DFT results

Within TASK, an O vacancy near the interface of amorphous HfO2 on monolayer WSe2 (4.2 Å into the amorphous HfO2 from interface 2, at a site bonded to 3 Hf) (remark: one site in one model; shallow levels aren't counted; a nearby site is lower; a lower state of another sort isn't counted; a lower structure may be missing) is found to have a thermodynamically stable charge state over the entire 1L-WSe2 band gap of 2 e.